- ZnSnSSe in P6<sub>3</sub>mc, ε<sub>biax</sub> = -1% in the (0001) plane: rev-vdW-DF2 harmonic mean of the directional hole effective masses 0.576 m0, energy difference ΔE with respect to the unstrained lattice 1.424 meV/atom, average in-plane stress (σ<sub>xx</sub> + σ<sub>yy</sub>)/2 (tensile > 0) -0.831 GPa
- Hf<sub>3</sub>VSe<sub>8</sub> in R-3m: PET-OMat-S (machine-learned potential) (remark: doubtful: it includes the strain energy of another functional's geometry) ΔH<sub>f</sub> -1.13 eV/atom